Computed values

uncovered Cu(111) compared with a SiOCH surrogate, methylated amorphous SiO2 carrying 2.8 Si-bound CH3 and 1.4 OH per nm², initial uptake of RuO4 after the inhibitor aniline (100 Pa; a layer with a one-molecule gap in each cell wherever it stays), under 10 Pa of precursor by transition-state theory on rev-vdW-DF2//r²SCAN+rVV10 (no better than guessing on published processes) (remark: this method missed its lab check on sticking probabilities; first steps on ideal surfaces, not a film's selectivity; one patch of a glass that a learned potential made; the slab may have a lower form; this approach missed its lab check on selectivity; uptake on Cu(111) is rough; uptake on SiOCH is rough) → decadic logarithm of the uptake rate ratio r(Cu(111))/r(SiOCH) at 150 °C 13.8, decadic logarithm of the uptake rate ratio r(Cu(111))/r(SiOCH) at 250 °C 11.9, decadic logarithm of the uptake rate ratio r(Cu(111))/r(SiOCH) at 350 °C 10.6